DFT results

Task: estimate the r²SCAN result for the neutral point defect Oᵢ in ilmenite-type MnNiO₃ in R-3, #148 (40-site supercell).
Answer: maximum displacement of a host atom from its unrelaxed position 0.682 Å

Q: What does GGA-PBEsol give for the neutral point defect Al(Hf) (14-fold site) in ordered Hf₁.₅Zr₁.₅AlN in Amm2, #38 (30-site supercell)?
A: The maximum displacement of a host atom from its unrelaxed position is 0.161 Å.

Task: estimate the r²SCAN result for the neutral point defect Hᵢ in AlBN₂ in Pmc2₁, #26 (64-site supercell).
Answer: maximum displacement of a host atom from its unrelaxed position 0.704 Å

Q: What does r²SCAN give for a neutral Ti vacancy in TiTaSi4 in F222 (48-atom cell)?
A: The maximum displacement of a host atom from its unrelaxed position is 0.149 Å.

Task: estimate the GGA-PBEsol result for a neutral Li interstitial in CuZnS2 in P3m1 (under +2% of biaxial strain in the (0001) plane, 36-atom cell).
Answer: maximum displacement of a host atom from its unrelaxed position 0.116 Å

Task: estimate the GGA-PBEsol result for the neutral point defect Siᵢ in Ge₆Si₅Sn in Pmm2, #25 (24-site supercell).
Answer: maximum displacement of a host atom from its unrelaxed position 0.222 Å

Q: What does GGA-PBEsol give for the neutral point defect Hᵢ in ordered Zr₀.₄Ti₀.₆N in R-3m, #166 (40-site supercell)?
A: The maximum displacement of a host atom from its unrelaxed position is 0.114 Å.

Task: estimate the GGA-PBEsol result for the neutral point defect Rbᵢ in RbAu (rubidium auride) in Pm-3m, #221 (32-site supercell).
Answer: maximum displacement of a host atom from its unrelaxed position 2.735 Å

Q: What does GGA-PBE give for the neutral point defect Zrᵢ in ordered Zr₀.₂₅Ti₀.₇₅O₂ in Pm, #6 (24-site supercell)?
A: The maximum displacement of a host atom from its unrelaxed position is 0.457 Å.

Task: estimate the PBE+D3(BJ) result for a neutral Sb interstitial in Sb2Te3 in Pnma (40-atom cell).
Answer: maximum displacement of a host atom from its unrelaxed position 0.603 Å

Task: estimate the GGA-PBEsol result for the neutral point defect V(O) (site 2 of 2) in Li₂MnSiO₄ (lithium manganese silicate) in Fmm2, #42 (32-site supercell).
Answer: maximum displacement of a host atom from its unrelaxed position 0.168 Å

Q: What does rev-vdW-DF2 give for the neutral point defect Cᵢ in 3R graphite (carbon) (32-site supercell)?
A: The maximum displacement of a host atom from its unrelaxed position is 0.770 Å.

Task: estimate the rev-vdW-DF2 result for a neutral O interstitial in NbW2ReS8 in Pmm2 (24-atom cell).
Answer: maximum displacement of a host atom from its unrelaxed position 0.113 Å

Q: What does GGA-PBEsol give for the neutral point defect Hᵢ in Ge₂Pd₂Sr in I4/mmm, #139 (25-site supercell)?
A: The maximum displacement of a host atom from its unrelaxed position is 0.101 Å.

Task: estimate the GGA-PBE result for the neutral point defect Nᵢ in Ir₂O₈RuTi in Cmm2, #35 (24-site supercell).
Answer: maximum displacement of a host atom from its unrelaxed position 0.662 Å

Task: estimate the GGA-PBE result for the neutral point defect Hᵢ in C₇Si in P-42m, #111 (biaxially strained by +0.8% in the (001) plane, cell of 32 atoms).
Answer: maximum displacement of a host atom from its unrelaxed position 0.427 Å

Task: estimate the GGA-PBEsol result for the neutral point defect Cᵢ in α-zirconium (36-site supercell).
Answer: maximum displacement of a host atom from its unrelaxed position 0.029 Å

Q: What does GGA-PBEsol give for a neutral Cd interstitial in MgCd2PAs in P3m1 (30-atom cell)?
A: The maximum displacement of a host atom from its unrelaxed position is 0.696 Å.

Q: What does GGA-PBE give for the neutral point defect Zrᵢ in ordered Hf₀.₂₅Zr₀.₅Ti₀.₂₅O₂ in I-4, #82 (24-site supercell)?
A: The maximum displacement of a host atom from its unrelaxed position is 0.289 Å.

Q: What does PBE+D3(BJ) give for a neutral Sb interstitial in Sb2Se2Te in R-3m (35-atom cell)?
A: The maximum displacement of a host atom from its unrelaxed position is 0.730 Å.

Task: estimate the GGA-PBEsol result for the neutral point defect Nᵢ in ullmannite-type PdSbSe (24-site supercell).
Answer: maximum displacement of a host atom from its unrelaxed position 0.343 Å

Q: What does r²SCAN give for a neutral H interstitial in In3GaAl2N6 in P3m1 (36-atom cell)?
A: The maximum displacement of a host atom from its unrelaxed position is 0.499 Å.

Task: estimate the GGA-PBE result for a neutral O interstitial in layered LiCoO2 in R-3m (under +2% of biaxial strain in the (0001) plane, 28-atom cell).
Answer: maximum displacement of a host atom from its unrelaxed position 0.574 Å

Task: estimate the GGA-PBE result for a neutral native vanadium interstitial in NiSiV in F-43m, #216 (24-site supercell).
Answer: maximum displacement of a host atom from its unrelaxed position 0.092 Å

Q: What does GGA-PBEsol give for a neutral P vacancy in InB2P2As in I-4m2 (30-atom cell)?
A: The maximum displacement of a host atom from its unrelaxed position is 0.472 Å.

Q: What does GGA-PBEsol give for the neutral point defect Oᵢ in Al₆PdZn in Pmmm, #47 (32-site supercell)?
A: The maximum displacement of a host atom from its unrelaxed position is 0.140 Å.

Q: What does GGA-PBE give for the neutral point defect Pᵢ in ordered Al₀.₇₅Ga₀.₂₅P in P-43m, #215 (32-site supercell)?
A: The maximum displacement of a host atom from its unrelaxed position is 1.099 Å.

Task: estimate the GGA-PBEsol result for the neutral point defect Cᵢ in TiN (titanium nitride) in P6₃/mmc, #194 (36-site supercell).
Answer: maximum displacement of a host atom from its unrelaxed position 0.686 Å

Q: What does r²SCAN give for a neutral H interstitial in GaAl2As3 in P3m1 (24-atom cell)?
A: The maximum displacement of a host atom from its unrelaxed position is 0.417 Å.

Task: estimate the GGA-PBE result for the neutral point defect Siᵢ in GeSi₅ in P3m1, #156 (24-site supercell).
Answer: maximum displacement of a host atom from its unrelaxed position 0.156 Å

Q: What does rVV10 give for a neutral Mo interstitial in TiMoS2Se2 in P3m1 (24-atom cell)?
A: The maximum displacement of a host atom from its unrelaxed position is 3.034 Å.

Q: What does PBE+D3(BJ) give for the neutral point defect Teᵢ in ordered MoS₀.₅SeTe₀.₅ in P3m1, #156 (24-site supercell)?
A: The maximum displacement of a host atom from its unrelaxed position is 2.829 Å.